Simulation summary

## LuN2Ti in P4/mmm, No. 123, (110) face, 8.9-Å-thick slab
PBEsol results
mean distance to the nearest neighbour: 2.134 Å
distance between the film's outermost nuclei: 6.815 Å
shortest distance between two atoms: 1.945 Å

## Pt2STe in R3m, No. 160, 2D sheet, 3L
PBE+D3(BJ) results
mean distance to the nearest neighbour: 2.467 Å
height between the outermost atoms: 16.73 Å
mean spacing of the layers: 6.402 Å

## PbSSeSn in R3m, No. 160, (11-20) face, 8.4-Å-thick slab
PBEsol results
mean distance to the nearest neighbour: 2.694 Å
distance between the film's outermost nuclei: 6.454 Å
shortest distance between two atoms: 2.626 Å

## InGa3N4 in Cm, (010) surface, 4.9 Å film
PBEsol results
mean distance to the nearest neighbour: 1.907 Å
distance between the film's outermost nuclei: 3.527 Å
shortest distance between two atoms: 1.846 Å

## t-tellurium, (0001) face, 4.0-Å-thick slab
PBEsol results
mean distance to the nearest neighbour: 2.597 Å
distance between the film's outermost nuclei: 1.571 Å
shortest distance between two atoms: 2.597 Å

## MoRu in P-6m2, No. 187, (11-20) face, 8.3-Å-thick slab
PBE results
mean distance to the nearest neighbour: 2.594 Å
distance between the film's outermost nuclei: 6.663 Å
shortest distance between two atoms: 2.554 Å

## Nb5S2Se2 in C2/m, No. 12, (001) face, 20.8-Å-thick slab
PBEsol results
mean distance to the nearest neighbour: 2.528 Å
distance between the film's outermost nuclei: 18.74 Å
shortest distance between two atoms: 2.433 Å

## CNNbTi in P4/mmm, No. 123, (110) face, 8.7-Å-thick slab
PBEsol results
mean distance to the nearest neighbour: 2.075 Å
distance between the film's outermost nuclei: 6.737 Å
shortest distance between two atoms: 1.980 Å

## L12 Pd3Fe in Pm-3m, (111) surface, 4.4 Å film
PBEsol results
mean distance to the nearest neighbour: 2.554 Å
distance between the film's outermost nuclei: 2.238 Å
shortest distance between two atoms: 2.554 Å

## 4H-lead iodide in P63mc, No. 186, 2D sheet, 3L
PBE+D3(BJ) results
mean distance to the nearest neighbour: 3.241 Å
height between the outermost atoms: 17.84 Å
mean spacing of the layers: 7.019 Å

## AlAsIn2Sb2 in P3m1, No. 156, (11-20) face, 8.8-Å-thick slab
PBEsol results
mean distance to the nearest neighbour: 2.643 Å
distance between the film's outermost nuclei: 7.665 Å
shortest distance between two atoms: 2.465 Å

## AuCuSn2 in Imm2, (010) surface, 5.2 Å film
PBEsol results
mean distance to the nearest neighbour: 2.636 Å
distance between the film's outermost nuclei: 4.686 Å
shortest distance between two atoms: 2.414 Å